Computed values

amorphous Ta15.7Te15.1O69.3
functional: r2SCAN+rVV10
remark: a learned potential made the glass
harmonic heat capacity at 100 K: 0.149 J/g·K
harmonic heat capacity at 150 K: 0.212 J/g·K
harmonic heat capacity at 200 K: 0.260 J/g·K
harmonic heat capacity at 250 K: 0.296 J/g·K
harmonic heat capacity at room temperature: 0.322 J/g·K
harmonic heat capacity at 400 K: 0.358 J/g·K

amorphous GeAsS (atomic ratio Ge:As:S = 35:30:35)
functional: r2SCAN+rVV10
remark: a learned potential made the glass
mass density (ρ): 3.99 g/cc